DFT results

Crystal & Space group & Case & Method & Remark & Magnetic moment [μB/atom] \\
\hline
VMo2S4 & C2/m & - & DFT (r2SCAN) & - & 0.39 \\
Ta-V-Co compound Ta$_{5}$VCo$_{10}$ & Immm, No. 71 & -1.5% biaxial strain in the (001) plane & DFT (r2SCAN) & doubtful: it relaxed to a cell whose proportions differ from the given one's by over 8% & 0.56 \\
Hf-Cr-In compound Hf$_{3}$Cr$_{2}$In$_{3}$ & Immm, No. 71 & spins ferromagnetic & DFT-PBEsol & - & 0.52 \\
MgCoC$_{4}$N$_{4}$Se$_{4}$ & I-4, No. 82 & - & DFT (r2SCAN) & - & 0.21 \\